{"formula": "amorphous InGaZnO_x (In/Ga/Zn molar ratio 1/4/1)", "case": "O atom (neighbours Ga at 1.88 Å (which has 4 O), Ga at 1.93 Å (4 O), In at 2.31 Å (6 O); 2.22 Å from the defect) at an O vacancy (charge +2; the missing O was bonded to 1 Ga and 2 Zn; nearest metals Ga at 2.2 Å, Zn at 2.4 Å, Zn at 2.6 Å, Ga at 3.2 Å and Ga at 3.5 Å), 1 eV smearing, energy calibration from the experimental ZnO peak position", "xc": "LAK with a full core hole on r2SCAN geometries", "remark": "not checked against measurements; a learned potential made the glass; includes a lasting rearrangement of the glass", "O K-edge XAS peak cross-section (1st of 3 peaks) [Mb]": 0.90, "maximum cross-section σ_max of O K-edge absorption peak 2 of 3 [Mb]": 0.76, "absolute height of the 3rd of 3 oxygen K-edge absorption peaks [Mb]": 0.74}
{"formula": "amorphous oxide of In and Ga in the atomic ratio 1:2", "case": "mean spectrum of 8 random O atoms, defect-free, melt-quenched sample 3, broadened by 1 eV, energy scale aligned to the experimental peak of ZnO", "xc": "LAK with a full core hole on r2SCAN geometries", "remark": "not checked against measurements; a learned potential made the glass", "O K-edge XAS peak cross-section (1st of 2 peaks) [Mb]": 0.85, "maximum cross-section σ_max of O K-edge absorption peak 2 of 2 [Mb]": 0.79}